Crystal & Space group & System & Method & Remark & Result \\
\hline
gas-phase reaction GeMe4 + HF → GeMe3F + CH4 & - & - & ωB97M-V//PBE0-D3(BJ) & not checked against measurements; the barrier from the reactants' complex may be much higher & single-step enthalpy of the transition state relative to separated reactants at 298 K 140.8 kJ/mol; ΔG‡ (298 K, 1 bar), one step, relative to separated reactants 180 kJ/mol; ΔG‡ (500 K, 1 bar), one step, relative to separated reactants 207 kJ/mol; ΔG‡ (700 K, 1 bar), one step, relative to separated reactants 234 kJ/mol \\
gas-phase dissociation InMe(NH2)2 → In(NH2)2 + CH3 & - & - & CCSD(T)//ωB97X-D3(BJ) & not checked against measurements & bond dissociation energy (BDE) at 0 K 2.76 eV \\
monoclinic HfO2 & - & substitutional C impurity at the O site adjacent to a substitutional W impurity at the Hf site (C_O–W_Hf), defect charge 0, O site with CN = 3, C1 point symmetry & r²SCAN & - & C-W bond distance at the defect site 1.772 Å; net spin magnetic moment 0 μ_B \\
CCHCH2CC(ads) → CCH2CHC(ads) + C(ads) on Ir(111) & - & - & optB88-vdW//rev-vdW-DF2 & the same calculation in rev-vdW-DF2 missed its lab check & activation barrier relative to the adsorbed reactant 1.25 eV \\
SiF2 adsorbed on the clean NiAl(110) surface & - & molecular adsorbate, areal density 1.08 nm⁻² & rev-vdW-DF2 & the same calculation in r2SCAN+rVV10 missed its lab check & binding energy to the surface (negative if bound) -2.02 eV \\
perovskite SrTiO3 with 3 Sr replaced by Ba in a supercell of 4 formula units & - & lowest arrangement found, (110) film at 0% biaxial strain, space group Pm & r2SCAN+rVV10 & not checked against measurements; for one orientation of the dopants & average Ba bond length 2.819 Å; length of the shortest bond to any barium atom 2.751 Å; effective coordination number (ECoN) of Ba 11.9; maximum Ba displacement from the ideal position 0.09 Å; average Sr bond length 2.781 Å; length of the shortest bond to any strontium atom 2.691 Å \\
bare RuAl (110) substrate & - & Ru atom (in O3Ru; bonded to 3 O, and to 2 Ru of the surface) of reacted RuO4 (split into O2Ru (on Al and Ru) and 2 × O (on Al and Ru)), areal coverage of 1.00 per square nanometer & r2SCAN ΔSCF on r2SCAN+rVV10 geometries & its lab check passed, but had no case like this; its calibration, in a metal, may not carry over; other products may be lower; less sure for a transition metal in a compound & E_B(Ru 3d5/2) (E_F = 0, calibrated to one experimental line) 280.94 eV \\
polar o-ZrO2 with 3.12% of the cations replaced by Ca and 1.56% of the O sites left vacant as compensation & - & one Zr31CaO63 quasi-random supercell as a single-domain (111) film, equibiaxial strain of 0%, Voigt axes set with 1 on the long axis and 3 on the polarization vector counted from the fluorite structure & PBEsol & not checked against measurements & elastic constant C44 77 GPa; elastic constant C55 76 GPa; elastic constant C66 108 GPa \\
reaction Ti(NH3)CpCl2* → Ti(NH2)CpCl2* + H* on N/Ti-terminated TiN(100) & - & - & optB88-vdW//rev-vdW-DF2 & this method puts whole depositions too far uphill & energy of reaction with all species adsorbed separately -0.65 eV \\
the reaction Ta((CH3)3CN)(N(CH3)2)3* → Ta((CH3)3CN)(N(CH3)2)2* + N(CH3)2* on Si-terminated TaSi2(10-12) & - & - & rev-vdW-DF2 & this method missed its lab check & activation barrier relative to the adsorbed reactant 0.53 eV; energy of the activated complex relative to the reactant in the gas phase -1.76 eV \\
gas-phase dissociation SiCl2(NMe2) → SiCl(NMe2) + Cl & - & - & PBE0-D3(BJ)//ωB97X-D3(BJ) & not checked against measurements & bond dissociation energy (BDE) at 0 K 2.83 eV \\
adsorbate-free TiN(100) paired with non-crystalline SiO2 bearing 4.1 OH per square nanometre & - & initial uptake of RuO4 after the inhibitor trimethoxy(phenyl)silane (100 Pa; a full layer wherever it stays), precursor supplied at 10 Pa & transition-state theory on rev-vdW-DF2//r2SCAN+rVV10 (no better than guessing on published processes) & this method missed its lab check on sticking probabilities; first steps on ideal surfaces, not a film's selectivity; one patch of a glass that a learned potential made; the limits are for a further step that takes 1 s or no time; the slab has a lower form; this approach missed its lab check on selectivity; uptake on TiN(100) may be too high & lower-bound log₁₀ uptake-rate ratio, TiN(100)/SiO2, at 150 °C 12.2; lower-bound log₁₀ uptake-rate ratio, TiN(100)/SiO2, at 250 °C 10.7; lower-bound log₁₀ uptake-rate ratio, TiN(100)/SiO2, at 350 °C 9.6; upper-bound log10 uptake-rate ratio TiN(100)/SiO2 at 150 °C 24.7; upper-bound log10 uptake-rate ratio TiN(100)/SiO2 at 250 °C 23.1; upper-bound log10 uptake-rate ratio TiN(100)/SiO2 at 350 °C 21.9 \\
clean (10-10) facet of wurtzite-structure ZnO & - & reaction Zn* + SiF4(g) → [1 Si in Zn's place, with 2 F adsorbed]* + ZnF2(g) at a top Zn atom (originally bonded to 3 O), 1.34 nm² slab cell & RPBE//r2SCAN+rVV10 & not checked against measurements & conversion reaction energy 0.40 eV \\
alpha-Ga2O3 & - & substitutional Zr impurity at the Ga site (Zr_Ga), +1 charge state, excluding phonon scattering by free carriers, isotropic average & HSE06 (partly with r2SCAN force constants) + T-matrix and Boltzmann transport & the same calculation in r2SCAN missed its lab check on dopants that give free carriers; the defect's scattering is probably a little low & phonon thermal conductivity at room temperature and a defect density of 1 × 10¹⁷ cm⁻³ 14.7 W/mK; phononic thermal conductivity at room temperature with 1 × 10¹⁸ defects per cubic centimeter 14.7 W/mK; lattice thermal conductivity at room temperature for a defect concentration of 1 × 10¹⁹ cm⁻³ 14.6 W/mK; lattice heat conductivity for 1 × 10²⁰ defects per cubic centimetre at room temperature 13.8 W/mK; κ_lat(300 K) at a defect concentration of 1×10²¹ cm⁻³ 10.2 W/mK \\
Al & No. 225 & non-close-packed step running along [11-2] on the (111) surface, obtained from the unreconstructed stepped (132) surface with single-layer steps and 5.7 Å terraces & LDA on rescaled PBEsol geometries & rough, as it depends on the slab's thickness; such dipoles came out smaller than the few measured ones & step dipole moment per repeat unit (positive when it reduces the work function) -0.065 D \\
LiCu2Si & No. 225 & - & RPBE + Boltzmann transport & the same calculation in r2SCAN missed its lab check & EMFP at 295 K (ρλ product / phonon-limited resistivity) 15.8 nm; λ_e (current-weighted, T = 295 K) 17.1 nm \\